Simulation summary

Q: What does r²SCAN give for an In atom (neighbours O at 2.03, 2.19, 2.24, 2.26, 2.29 and 2.30 Å; nearest metal Zn at 3.21 Å; 2.68 Å from the defect) at interstitial H (charge +1; as a hydroxyl; nearest metals Ga at 2.5 Å, Ga at 2.6 Å, In at 2.6 Å, In at 2.7 Å and In at 2.7 Å) in InGaZnO4 (amorphous, quench rate = 3 K/ps) (remark: such values missed their lab check, which had only other elements; a learned potential made the glass)?
A: The ¹¹⁵In NQCC (C_Q) is -214 MHz and the EFG asymmetry parameter η is 0.79.